First-principles data

* unmodified GaN (10-10) surface, ordered monolayer of the phosphonic acid C12H27O3P (R-PO(OH)2 → RPO3H* + H*, R = dodecyl, H* on a surface anion), molecular coverage 4.06 nm⁻², 2 per periodic cell: rev-vdW-DF2 (remark: this kind of calculation missed its lab check; such tilts were far too large; protons moved, so the layer isn't quite the equation's product) mean chain tilt from the substrate normal 43 degrees
* H2O2* → OOH* + H* on Cp-precovered Rh(111) (1.9 Cp/nm²), simulation cell of 1.57 nm² in the surface plane: harmonic transition-state theory on rev-vdW-DF2 (remark: this method missed its lab check on clean surfaces' barriers; may be too fast, as any rise to the separated fragments isn't counted; a reactant or product has no intact minimum; further bonds break past the saddle) log10 of the forward rate constant in s⁻¹ at 200 °C 8.9, log10 of the forward rate constant in s⁻¹ at 300 °C 9.6, log10 of the forward rate constant in s⁻¹ at 400 °C 10.1
* hexagonal lanthanum sesquioxide [No. 164], (Ge(La) + N(O)) complex, q = +1, S = 1/2, 4-fold coordinated O site with a mean La–O distance of 2.39 Å, approximate C1 symmetry: PBEsol on HSE06 geometries (remark: this charge is never the stable one) net unpaired spin on all germanium atoms combined 0.00 electrons, net unpaired spin on all lanthanum atoms combined 0.02 electrons, net unpaired spin on all nitrogen atoms combined 0.71 electrons, net unpaired spin on all oxygen atoms combined 0.27 electrons
* α-cristobalite SiO2(101) surface with 4.9 single silanol groups per nm², band of the O-H stretch of OH bonded to Si (one mode per cell) at the reacting site before the step O-SiMe3* + HfCl4 → O-HfCl3* + SiMe3Cl (earlier: SiMe3(NMe2) binds at O-H and loses NMe2 as HNMe2), lateral cell size 1.6 nm²: rev-vdW-DF2 (remark: not checked against measurements) infrared intensity I⊥ (per cell, field perpendicular to the surface plane) 30 km/mol
* polar orthorhombic (Pca21) HfO2 with Sc on 12.5% of the cation sites and compensating vacancies on 3.12% of the O sites, (111) film at 0% biaxial strain, one quasi-random Hf28Sc4O62 cell, lowest unconstrained path found for polarization reversal in 32 formula units: r2SCAN+rVV10 (remark: not checked against measurements) ferroelectric switching energy barrier 34.1 meV per formula unit
* vitreous Zn2SiO4, reaction Zn-O + HF → Zn-F + H-O of one molecule with one Zn-O bond, at the TS of a representative 1.95 Å Zn–O bond, attacked Zn with 4 O neighbours, leaving O with 1 Si and 2 Zn at 109°, 135° to the bond: r2SCAN+rVV10 (remark: a learned potential made the glass; other bonds change too; the attacked bond doesn't fully break; a higher saddle may lie on the way) Zn–O distance for the scissile bond (attacked to departing atom) 2.51 Å, d(Zn–F) between the attacked atom and the F from the molecule 2.44 Å, distance of the transferred hydrogen atom from the molecule's fluorine atom 1.35 Å, O(leaving)–H(transferred) distance 1.03 Å
* reaction Ru(chd)(CO)* → Ru(chd)* + CO* on Ru/Si-terminated CsCl-type RuSi(110) precovered with 14.4 Si per nm², 0.97 nm² cell, chd: 1,3-cyclohexadiene: rev-vdW-DF2 (remark: this method missed its lab check on clean surfaces' barriers; the surface itself rearranges; the saddle has no imaginary mode on a rigid slab) forward activation barrier from the adsorbed reactant 1.20 eV
* H2O attack and B-N bond breaking in B(NH2)2-NHB(NH2)2 (cluster representing boron nitride), in water, model with 3 extra explicit waters, reacting associatively in pure water: ωB97M-V/C-PCM//B3LYP-D4 (remark: this method missed its lab check) ΔG of the product complex vs. separated reactants (25 °C) -7.8 kJ/mol
* gas-phase abstraction V(N(CH3)2)4 + H → V(CH3NCH2)(N(CH3)2)3 + H2: ωB97X-D3(BJ) length of the new H-H bond in the second product 0.76 Å, H–H Mayer bond order (newly formed bond, second product) 1.00
* amorphous InGaZnO4 quenched at 3 K/ps, O atom (bonded to 1 Ga and 2 Zn; 3.05 Å from the defect) at interstitial H (charge -1; as a hydroxyl; nearest metals Ga at 2.3 Å, Zn at 2.4 Å, Zn at 2.5 Å, Zn at 2.6 Å and In at 2.6 Å): r2SCAN (remark: such values missed their lab check; a learned potential made the glass; it may ionize in a larger cell; metals trap two of the electrons, and in HSE06 such forms are almost never as stable as charge +1) C_Q(¹⁷O) 4.30 MHz, EFG tensor asymmetry 0.57
* reaction Ru(cymene)(chd)* → Ru(cymene)* + chd* on Ru(0001) precovered with 5.7 CO per nm², 1.59 nm² cell, chd: 1,3-cyclohexadiene, cymene: p-cymene: harmonic transition-state theory on r2SCAN+rVV10//rev-vdW-DF2 (remark: the same calculation in rev-vdW-DF2 missed its lab check on clean surfaces' barriers; the barrier may be too high, as the path starts above the reactants' lowest state; the path may rise further; any barrier to entering the layer is left out; only an estimate, as no saddle converged; may be too fast, as any rise to the separated fragments isn't counted) log10 of the reactive sticking coefficient at 300 °C, neglecting site blocking by the layer 0.0
* clean AlN(10-10) slab, C atom (bonded to 2 H and C, and to Al of the surface) of intact adsorbed AlEt3, adsorption density 1.08 nm⁻²: r2SCAN ΔSCF on r2SCAN+rVV10 geometries (remark: its lab check passed, but had no case like this; partly dissociated, with a bond stretched by over 18%; at best metastable, as a reacted form is lower) C 1s binding energy (referenced to the vacuum level of the adsorbate-free surface, calibrated to one measured line) 289.24 eV
* surface-fluorinated (-111)-oriented monoclinic HfO2 (fluorine areal density 18.3 nm⁻²), surface Hf atom (bonded to 5 F and 2 O, and to Cl of the adsorbate; 1.1 Å below the adsorbate-free surface's top heavy atom) beside intact adsorbed AlCl3, adsorption density 0.76 nm⁻²: PBEsol ΔSCF on r2SCAN+rVV10 geometries (remark: its lab check passed, but had no case like this; the surface is metastable, as it has a lower form; a bond of the surface opens; less sure, as electrons probably drifted into a level that the hole pulls down; less sure for a transition metal in a compound) Hf 4f7/2 chemical shift referenced to the substrate's own Hf 4f7/2 line 1.98 eV
* V_GaH_2 complex near the Al2SiO5/GaN(0001) interface, interface 1 (Al2SiO5 on Ga-polar GaN(0001)), 3.5 Å into the GaN: HISS (remark: one site in one model; a metastable level in HSE06; includes a wider rearrangement of the stack; an unsure charge correction; the same calculation in HSE06 missed its lab check) E(+3/+2) − EV, with EV of GaN 2.14 eV
* gaseous RhH3F3: ωB97X-D3(BJ) (remark: a species has a lower, rearranged form) permanent electric dipole moment (μ) 3.69 D
* Al-doped m-ZrO2 (P21/c, 6.25% cation substitution, charge-compensating vacancies at 1.56% of O sites, dopants sequentially filling neighboring cation planes normal to the polar-phase b axis), Zr30Al2O63 cell at its equilibrium lattice parameters: LDA (remark: not checked against measurements) energy relative to the polar orthorhombic Pca2_1 phase -36.3 meV per formula unit